According to DFT-r2SCAN, Mn6Ga2C [P4/mmm] has a mass density of 6.69 g/cm^3, an energy relative to competing phases of 1 meV/atom, an E_coh of 3.79 eV per atom and a density of states at the Fermi energy of 0.50 per eV per atom.
According to r²SCANh, Ag7Cd4InGe4S16 [P1] has a mass density of 4.73 g/cm^3 and an energy relative to competing phases of 52 meV/atom.
According to DFT-r2SCAN, Sr16Hg16Cd32O [No. 12] (nonmagnetic calculation) has a mass density of 8.02 g/cm^3, an E_coh of 1.55 eV per atom and a density of states at the Fermi energy of 0.485 per eV per atom.
At the GW (G0W0@r²SCAN) level, Ba4Zr3TiO12 [No. 107] (start: r²SCAN) shows a calculated band gap of 4.6 eV.
At the DFT-r2SCAN level, the RbPt2S3(0001) surface [No. 166] shows an IP of 3.2 eV.
At the HSE06+D3 level, Au3InGa2Se6 [No. 82] shows a magnetic moment per atom of 0.0 μ_B/atom.
According to DFT-r2SCAN, the (21-30) surface of Sc2In [P63/mmc] has a specific surface energy of 1.3 J m-2.
At the DFT-r2SCAN level, CaRh2Sn4 [Pnma] shows a magnetic moment per atom of 0.0 μ_B/atom.
According to r²SCAN+U, Fe29InO40 [No. 82] has a calculated band gap of 0.4 eV.
According to r²SCANh, Ba3BiNbO8 [No. 160] (nonmagnetic calculation) has a calculated band gap of 3.2 eV.
At the DFT-r2SCAN level, Cs8Cd8MnIn7F48 [No. 2] (remark: the magnetic order is undecided) shows a magnetic moment per atom of 0.1 μ_B/atom.
At the r²SCAN+U level, CaCu3V4O12 [R-3] shows an enthalpy of formation of -2.1 eV per atom.